First-principles data

Within r2SCAN, Ta substituting for Al at the Σ11 (113)[1-10] symmetric tilt grain boundary in L12 Al3Sc (0.9 solute atoms per nm²) is found to have a minimum Ta–Al separation of 2.86 angstrom, a minimum Ta–Sc separation of 2.93 angstrom, a Bader charge of the Ta solute of -0.64 e and a solute-induced expansion normal to the boundary (relative to the clean boundary) of 0.04 angstrom.